Simulation summary

When RhSBr in F-43m, no. 216 is calculated with r²SCAN, the electric field gradient V_zz at Br is -10.9 ×10²¹ V/m², the EFG asymmetry (Br) is 0.00, the size of the Br NMR quadrupolar coupling C_Q is 81.6 MHz and the highest ν_NQR(Br) is 40.8 MHz.
When Ag5CuSe4 in Immm, no. 71 is calculated with r²SCAN, the electric field gradient V_zz at Cu is -2.29 ×10²¹ V/m², the EFG asymmetry (Cu) is 0.17, the size of the Cu NMR quadrupolar coupling C_Q is 12.2 MHz and the highest ν_NQR(Cu) is 6.12 MHz.
We ran r²SCAN on Ag2SiS3 in C2/c, no. 15 and found that its electric field gradient V_zz at Ag is 12.8 ×10²¹ V/m², its EFG asymmetry (Ag) is 0.79, its electric field gradient V_zz at Si is 2.98 ×10²¹ V/m² and its EFG asymmetry (Si) is 0.15.
When K2Na3TlI6 in C2/m, no. 12 is calculated with r²SCAN+rVV10, the electric field gradient V_zz at K is -0.52 ×10²¹ V/m², the EFG asymmetry (K) is 0.03, the size of the K NMR quadrupolar coupling C_Q is 0.760 MHz, the highest ν_NQR(K) is 0.380 MHz, the electric field gradient V_zz at Tl is -2.50 ×10²¹ V/m² and the EFG asymmetry (Tl) is 0.17.
When Tl2Ti2O5 in C2/m, no. 12 is calculated with r²SCAN, the electric field gradient V_zz at Tl is -6.15 ×10²¹ V/m², the EFG asymmetry (Tl) is 0.70, the electric field gradient V_zz at Ti is -2.48 ×10²¹ V/m², the EFG asymmetry (Ti) is 0.61, the size of the Ti NMR quadrupolar coupling C_Q is 14.8 MHz and the highest ν_NQR(Ti) is 3.05 MHz.
When WMoNiRu in Pmmm, no. 47 is calculated with r²SCAN, the electric field gradient V_zz at W is -4.63 ×10²¹ V/m², the EFG asymmetry (W) is 0.21, the electric field gradient V_zz at Mo is -2.47 ×10²¹ V/m², the EFG asymmetry (Mo) is 0.76, the size of the Mo NMR quadrupolar coupling C_Q is 1.31 MHz and the highest ν_NQR(Mo) is 0.361 MHz.
When CoZn3 in P6_3/mmc, no. 194 is calculated with r²SCAN, the electric field gradient V_zz at Co is -1.71 ×10²¹ V/m², the EFG asymmetry (Co) is 0.00, the size of the Co NMR quadrupolar coupling C_Q is 17.3 MHz, the highest ν_NQR(Co) is 3.72 MHz, the electric field gradient V_zz at Zn is 2.47 ×10²¹ V/m² and the EFG asymmetry (Zn) is 0.23.
We ran r²SCAN on Rb2GdIrO6 in Fm-3m and found that its electric field gradient V_zz at Rb is -0.24 ×10²¹ V/m², its EFG asymmetry (Rb) is 0.00, its size of the Rb NMR quadrupolar coupling C_Q is 0.778 MHz, its highest ν_NQR(Rb) is 0.389 MHz, its electric field gradient V_zz at Gd is -0.29 ×10²¹ V/m² and its EFG asymmetry (Gd) is 0.00.